We ran r2SCAN+rVV10 on cubic BN(111)A covered by cubic Ag(111), fit 4 and found that its minimum interfacial distance is 2.14 angstrom.
We ran r2SCAN+rVV10 on Pm-3m SrTiO3(100) on Pbca ZnSb(100) and found that its W_sep is 0.397 J m-2, its minimum interfacial distance is 2.13 angstrom and its interface dipole potential step ΔV is -2.07 eV.
When barium zirconium sulfide (Ba6ZrS8) (space group No. 225) is calculated with r²SCAN, the V/N is 33 A^3/atom.
We ran HSE06 + SOC on the Al0.125In0.875P/MgTe0.4375S0.5625 heterojunction, pseudomorphic on InP(110) and found that its VBM of Al0.125In0.875P relative to MgTe0.4375S0.5625 is 0.465 eV, its theoretical bandgap of Al0.125In0.875P is 1.54 eV and its theoretical bandgap of MgTe0.4375S0.5625 is 2.82 eV.
We ran r2SCAN+rVV10 on rhombohedral Al2O3(01-12) covered by cubic BeS(110) and found that its W_sep is 1.32 J m-2, its minimum interfacial distance is 1.64 angstrom and its interface dipole potential step ΔV is 1.86 eV.
When Im-3m Na(110) on P213 CoSi(100), fit 4 is calculated with r2SCAN+rVV10, the W_sep is 1.38 J m-2, the minimum interfacial distance is 2.79 angstrom and the work function difference (Na minus CoSi) is -1.68 eV.
We ran an estimate of the branch point (r2SCAN) on Cd4Te2SeS (space group I-4) and found that its charge neutrality level above the VBM is 1.07 eV.
When La2CrO6 (space group C2/c) (partner: Au(111), face: (2 0 -1)) is calculated with r²SCAN, the r2SCAN work of adhesion to Au(111) is 0.28 J m-2.